First-principles data

NO$_{3}$Tl-III [Pnma]; HSE06; HSE06 minimum same-k energy spacing from the lowest conduction band to the next near the conduction band minimum (up to 5 eV): 0.00 eV
ordered Hg$_{0.5}$Cd$_{0.5}$O [C2/m], (010) surface; r²SCAN; surface energy σ: 0.65 J/m^2
K$_{2}$O$_{8}$V$_{3}$ [P$\bar{1}$]; r2SCAN+U; ΔE$_{f}$: -2.40 eV atom⁻¹
BaIn$_{2}$Te$_{4}$ [Cccm]; r²SCAN; bulk modulus B$_{0}$: 21 GPa
Ca$_{4}$LaTe$_{5}$ [I4/mmm]; r2SCAN+rVV10; volume per atom: 32.4 Å^3/atom
BBe$_{15}$P$_{32}$Sn$_{16}$ [P$\bar{4}$], (112) surface; r²SCAN; surface energy σ: 0.96 J/m^2
C49 Si$_{2}$Ti [Cmcm], (130) surface; r²SCAN; electron work function: 4.35 eV; vs lab value: Si2Ti (Fddd): work function = 3.95 eV
B$_{5}$Li$_{3}$O$_{10}$Sn [P$\bar{1}$]; r²SCAN; G: 20 GPa; E: 50 GPa
N$_{3}$Th$_{2}$Zr$_{2}$ [C2/m], V$_\text{N}$[0]; r²SCAN; vacancy-induced change in total magnetic moment: 0.00 μB
CoO$_{5}$Ti$_{2}$ [Cmc2$_{1}$]; r2SCAN+U; G: 66 GPa; E: 176 GPa
HfMg$_{2}$Sc$_{2}$ [R$\bar{3}$m]; r²SCAN; mean surface energy of the equilibrium morphology: 1.08 J/m^2; fractional area of the dominant set of symmetry-equivalent faces on the Wulff polyhedron: 25 %; ECS flatness: 1.238; elongation of the crystal's equilibrium form: 1; equilibrium morphology sphericity: 0.94; energy of formation for a particle 5 nanometres in size: 0.224 eV atom⁻¹
La2NiPtO6 [P21/c]; r²SCAN; largest site-resolved magnetic moment: 1.58 μB; saturation magnetisation μ_0M_s: 0.00 T; magnetic energy difference ΔE = E$_{other}$ − E$_{FM}$ (lowest-energy other order): -6 meV per magnetic atom